DFT results

triclinic PtTeSe4 (#2), sheet, 2-layer slab
functional: HSEsol
calculated Eg^dir: 0.951 eV

orthorhombic Au2Ag3(010) slab (#71), 6.1 Å thick film
functional: PBEsol
vacuum work function: 4.7 eV

monoclinic TiCo8 (#12)
functional: PBEsol+DMFT
highest long-lived on-site d-electron moment in the paramagnetic (PM) phase: 0.652 Bohr magnetons
highest instantaneous on-site magnetic moment of the d electrons: 1.612 Bohr magnetons
quasiparticle mass enhancement factor m*/mb: 2.031

Cd3Hg2Zn3S8 (P3m1), neutral Cd-on-Zn antisite (site 3 of 3), 48-atom cell, from the pure elements
functional: MACE-MPA-0 (machine-learned potential)
E_form: 0.1 eV

zinc blende GaN, Cr_Ga, 3.7% Cr doping
functional: r2SCAN+rVV10
total magnetic moment per cell: 2.956 Bohr magnetons
largest local magnetic moment (spin contribution): 2.420 Bohr magnetons

orthorhombic Sc2InN3(001) slab (#63), 6.8 Å thick film
functional: LDA
remark: doubtful: it includes the strain energy of another functional's geometry
E_surf: 1.3 J/m^2

tetragonal Hf2TiVMo8 (#115)
functional: vdW-DF
density of states N(E) averaged over approximately EF ± 0.4 eV: 0.780 states/eV per atom

orthorhombic Mg2Cd3Se2Te3 (#44)
functional: PBEsol
enthalpy of formation: -0.6 eV atom⁻¹

monoclinic BeZn4Te5 (#8)
functional: revTPSS
volume: 27 Å^3/atom

Ir4CoAl5 (P4/mmm), Cu substituting for Co, 1 in 4
functional: PBEsol
density of states N(E) averaged over approximately EF ± 0.4 eV: 0.292 states/eV per atom
total magnetic moment per cell: 0.000 Bohr magnetons
largest local magnetic moment (spin contribution): 0.000 Bohr magnetons

hexagonal ScHfPt4In2 (#187)
functional: r2SCAN
a: 4.468 angstrom
cell length c: 8.600 angstrom

monoclinic Ga5PAs3Sb(010) slab (#8), 8.1 Å thick film
functional: SG4
electron affinity: 3.9 eV